With r2SCAN meta-GGA, we obtain for Sb_Rh at the (111) intrinsic stacking fault in Rh (rhodium) (Fm-3m, #225) (remark: this method missed its lab check) a Δγ per 1% of sites (dilute random solution estimate) of -7.6 mJ/m². With optB88-vdW//rev-vdW-DF2, we obtain for Hf(N(CH3)2)4* on Hf/N-terminated HfN(100) (remark: the same calculation in rev-vdW-DF2 missed its lab check; the program warned about an electronic state) an E_ad (negative = bound) of -3.47 eV and a formation energy taking Hf(s), CH4(g), NH3(g) and H2(g) as the reference states of 1.90 eV. With HSE06 on r2SCAN geometries, we obtain for an H atom (neighbours Zn at 1.53 Å (which has 2 O); nearest O at 3.10 and 3.13 Å) at an O vacancy holding one H (charge -1; as H on metal; the missing O was bonded to 2 In and 1 Zn; nearest metals In at 1.4 Å, In at 2.4 Å, Zn at 2.6 Å, Ga at 3.1 Å and In at 3.7 Å) in low-density amorphous InGaZnO4 (4.75 g/cm³) (remark: such values missed their lab check, which had only other elements; a learned potential made the glass; metals trap two of the electrons, and in HSE06 such forms are almost never as stable as charge +1) a ²H quadrupole coupling constant C_Q of 0.074 MHz and a η (EFG) of 0.03. With r2SCAN + harmonic transition-state theory, we obtain for a Ge dangling bond with two Ge and one Si back-bond near the SiO2/Si0.25Ge0.75(001) interface, the Si0.25Ge0.75 relaxed (0.5 Å into the Si0.25Ge0.75 from interface 2, total charge 0, reaction: Ge• + H2O → Ge-OH + H) (remark: one path at one site in one model; the released atom ends up bonded, not free; only H's modes are counted; no tunnelling; not checked against measurements) a forward H/D kinetic isotope effect at 125 °C of 6.1, a forward H/D kinetic isotope effect at 400 °C of 3.0, a factor by which the reverse reaction is faster with hydrogen than with deuterium at 125 °C of 2.6 and a factor by which the reverse reaction is faster with hydrogen than with deuterium at 400 °C of 1.9. With rev-vdW-DF2, we obtain for RhF5 (rhodium pentafluoride) (P21/c, #14) (remark: open d shells are described poorly without a U; only collinear orders in a small cell were searched) a net magnetisation per formula unit of 2 μB and a largest site-resolved magnetic moment of 1.10 μB. With DFT (PBEsol), we obtain for polar orthorhombic (Pca21) Hf0.5Zr0.5O2 with Lu on 6.25% of the cation sites and Ta on 6.25% of the cation sites (stress-free, one quasi-random Hf14Zr14Lu2Ta2O64 cell, uniform polarization reversal with the polar and spacer layers swapping roles) (remark: not checked against measurements) an energy difference between the reversed and initial states at fixed dopant positions of -1.8 meV per formula unit and a half of the polarisation reversal 2P_s along the c-axis of 54.3 μC/cm2. With r2SCAN+rVV10 with HSE06 band edges, we obtain for Al_W in 2H-tungsten diselenide (remark: a charge may not be stable; this method missed its lab check) a lowest stable charge state of -3 e. Calculations on the dipolar dissociation (DD) channel e⁻ + ScFCl2 → F⁻ + [ScCl2]⁺ + e⁻ (gas phase) with CCSD(T)//ωB97X-D3(BJ) (remark: not checked against measurements) yield a thermochemical threshold at 0 K of 10.65 eV.